polar orthorhombic (space group No. 29) Hf0.5Zr0.5O2 co-substituted with Y (6.25% of cation sites) and Gd (6.25% of cation sites) plus compensating O-site vacancies (3.12% of O sites), σ = 0, Hf14Zr14Y2Gd2O62 SQS (one configuration), homogeneous P reversal through Pbcm, O anions traversing the metal planes
functional: r2SCAN meta-GGA
remark: not checked against measurements
polarization switching barrier: 175.0 meV per formula unit
energy difference between the reversed and initial states at fixed dopant positions: 23.4 meV per formula unit
switched charge density along c divided by two (Ps): 70.4 μC/cm2

α-cristobalite SiO2(101) with a single-silanol density of 4.9 nm⁻², reaction O-H* + NbF5 → O-NbF4* + HF (first ligand exchange), periodic cell with a 1.63 nm² cross section
functional: transition-state theory on RPBE//r2SCAN+rVV10
remark: r2SCAN+rVV10 missed its lab check on barriers; the products lie above the transition state
base-10 log of the elementary-step rate constant, in s⁻¹, from the adsorbed initial state at 400 °C: 6.0

SiCl3CH3/δ-Ni2Si(100) (Ni-terminated, axes b < a < c)
functional: rev-vdW-DF2
remark: this method missed its lab check on binding energies
Gibbs free energy change on adsorption (harmonic) at 200 °C and 10 Pa: 0.22 eV
Gibbs free energy change on adsorption (harmonic) at 300 °C and 10 Pa: 0.47 eV
Gibbs free energy change on adsorption (harmonic) at 400 °C and 10 Pa: 0.72 eV

bare Cu(111), surface Cu atom (bonded to 9 Cu, and to Ge of the adsorbate; level with the adsorbate-free surface's top heavy atom) beside reacted Ge(OMe)4 (split into C3H9GeO3 (on Cu) and CH3O (on Cu)), coverage 1.14 per nm²
functional: PBEsol ΔSCF on r2SCAN+rVV10 geometries
remark: its lab check passed, but had no case like this; other products may be lower
Cu 2p3/2 XPS peak position on a Fermi-referenced binding-energy scale calibrated with one measured line: 933.10 eV
Cu 2p3/2 binding energy shift relative to the substrate peak: 0.28 eV

gas-phase dissociative ionization e⁻ + La(iPrCp)2 → La(iPrCp)⁺ (rearranged) + iPrCp + 2 e⁻
functional: r2SCAN-D4//ωB97X-D3(BJ)
remark: not checked against measurements
thermodynamic threshold (T = 0 K): 8.62 eV

GaN(0001), with three F for every four top Ga atoms, reaction Ga(CH3)2* + F* + Al(CH3)3(g) → Ga(CH3)3* + AlF(CH3)2(g) at a top Ga atom (originally bonded to 3 N and 3 F), lateral cell area of 1.40 nm²
functional: RPBE//r2SCAN+rVV10
remark: not checked against measurements; a state may be metastable; the polar slab has an unscreened field
reaction energy of ligand uptake: -0.22 eV

reaction Hacac* → acac* + H* on Si-terminated MnP-type RhSi(011) (axes b < a < c), Hacac: acetylacetone (enol), acac: acetylacetonate
functional: harmonic transition-state theory on RPBE//rev-vdW-DF2
remark: the barrier may be too low, as DFT didn't follow the whole path
base-10 logarithm of the forward reaction rate constant in s⁻¹ at 200 °C: 8.4
base-10 logarithm of the forward reaction rate constant in s⁻¹ at 300 °C: 9.1
base-10 logarithm of the forward reaction rate constant in s⁻¹ at 400 °C: 9.6
base-10 logarithm of the per-site reverse rate constant in s⁻¹ at 300 °C and unit coverages: 8.2
log10 of the reaction probability per gas-surface collision at 300 °C: -8.8

a-GaZnO (Ga:Zn = 1:2), Zn atom (bonded to 4 O; 2.52 Å from the defect) at interstitial H (charge -1; as a hydroxyl; nearest metals Ga at 2.4 Å, Zn at 2.5 Å, Zn at 2.5 Å, Zn at 2.6 Å and Zn at 3.0 Å)
functional: r2SCAN meta-GGA
remark: not checked against measurements; a learned potential made the glass; it may ionize in a larger cell; metals trap two of the electrons, and in HSE06 such forms are almost never as stable as charge +1; without the cell's charged background, about 0.2 eV higher per unit of positive charge; with the core hole its sign may differ
initial-state zinc 1s core-electron binding energy minus its mean value in the film without defects: 0.36 eV
initial-state Zn 1s core-level binding energy shift relative to the same atom in the defect-free structure: 0.22 eV